Calculated properties

* Pd2PTe3 (P-3m1), lattice fixed to that of Pd2AsTe3: DFT (PBEsol) density of states within about 0.4 eV of the Fermi level 0.416 states/eV per atom
* Al3SiCP2N (Pm), ordered Pm structure with 46% unlike-atom pairs: HSE06 hybrid DFT theoretical band gap 0.62 eV
* B5AlP5As (P3m1), uniaxially strained by +3% along [11-20]: DFT-LDA density of states within about 0.4 eV of the Fermi level 0.060 states/eV per atom
* Sn3CoNi3 (Cm): DFT (PBEsol) mean distance from the Co site to its 9 nearest neighbours 2.644 Å
* Ni2NbV3 (P4/mmm): DFT (PBEsol) lowest optical phonon at the zone centre (negative if imaginary) 94.65 cm⁻¹
* C3H6Cl6Si3 (P-1), P = 1 GPa: rVV10 (remark: doubtful) mean electron mass 2.96 electron masses
* Y4C2SeS (R3m): DFT (PBEsol) energy of formation -1.23 eV per atom
* InCuCo (I4mm), P = 8 GPa: HISS volume 13.1 Å³ per atom
* CoIr2MgC (P4/mmm): SevenNet-l3i5 (machine-learned potential) lowest optical phonon at the zone centre (negative if imaginary) -216.7 cm⁻¹
* Pt3Ta4 (P6/mmm): MACE-MPA-0 (machine-learned potential) shear modulus (Hill average) 96.64 GPa, Young's modulus (Hill average) 257.8 GPa, elastic constant C11 443.5 GPa, elastic constant C12 200.1 GPa, elastic constant C13 143.2 GPa, elastic constant C33 466.1 GPa
* Zr4MoIr3 (I4/mmm): DFT (PBEsol) (remark: without LO-TO splitting) top optical phonon 271 cm⁻¹
* Sc6PSb5 (C2/m): BEEF-vdW (remark: doubtful: it includes the strain energy of another functional's geometry) energy of formation -0.97 eV per atom